DFT-PBEsol predicts that the (211) surface plane of GaInTi6 [#200] has a workfunction of 3.93 eV.
RPBE predicts that the (110) surface plane of palladium monoselenide (PdSe) [#131] (slab: large) has a ΔE_H (RPBE) of 0.26 eV, a ΔE_ads(CO) at the RPBE level of -0.65 eV and an E_ads(H) − E_ads(CO) (RPBE) of 0.91 eV.
DFT-HSE06 predicts that silicon(IV) sulfide (SiS2) [#14] has a theoretical smallest direct band-gap energy Eg,dir of 4.53 eV.
DFT-r2SCAN gives InNi4Mg [#216] a ρ of 7.89 g/cm³, an energy above the lowest-energy combination of other phases of 25 meV/atom, an atomization energy per atom of 3.92 eV atom⁻¹ and a Fermi-level density of states of 0.89 per eV per atom.